Calculated properties

Within r2SCAN ΔSCF on r2SCAN+rVV10 geometries, a Br atom (bonded to Si, and to 2 Hf of the surface) of intact adsorbed SiBr4 on hydroxylated m-HfO<sub>2</sub>(-111) with terminal and bridging OH coverages of 2.3 and 2.3 nm⁻² (surface coverage 0.76 nm⁻²) (remark: its lab check passed, but had no case like this; partly dissociated, with a bond stretched by over 18%; at best metastable, as a reacted form is lower) is found to have a binding energy E<sub>b</sub> of the bromine 3d5/2 level with respect to the vacuum level of the surface without adsorbates (calibrated to one measured line) of 73.72 eV.
The (S<sub>O</sub>–H<sub>i</sub>) defect complex in alpha-quartz SiO<sub>2</sub> (N↑ − N↓ equivalent to 1 μB at q = +2 and 0 μB at q = +1, higher-lying local minimum at q = +1) was studied in DD-r2SCAN (remark: the same atoms are lower as another defect; the pair isn't bound at some charges), where its mass-weighted atomic displacement between the relaxed +2 and +1 charge states equals 2.94 amu^½ Å and its maximum atomic displacement between charge states +2 and +1 equals 0.23 Å.